Sr2YbSbO6 (P21/c) by r2SCAN → electron effective mass m<sub>n</sub>* (density of states) 18 m_e, effective conduction band density of states (300 K) 2e+21 cm^-3, CB1–CB2 separation within the CBM spin channel 0.00 eV, exchange splitting between the conduction band minima of the two spin channels 2.97 eV, effective mass of a hole (m*<sub>h</sub>) 5.0 m_e, m*<sub>DOS</sub>,h 3.1 m_e